Calculated properties

| Compound | Case | Method | ¹⁷O isotropic hyperfine coupling constant [MHz] | Anisotropic ¹⁷O hyperfine coupling constant b (A∥ = a + 2b) [MHz] | CQ(¹⁷O) [MHz] | Quadrupole asymmetry parameter | Voronoi atomic spin population ρ [electrons] | Integrated p spin density inside the atomic PAW sphere [electrons] |
|---|---|---|---|---|---|---|---|---|
| B4 ZnO | Ni_Zn, charge +1, spin 3/2, about C3v symmetry, nucleus: O with 4 Zn at 1.96 to 2.00 Å, 3.22 Å from the atom with the most spin | HSE06 | 0.89 | -0.17 | 0.18 | 0.00 | -0.002 | -0.002 |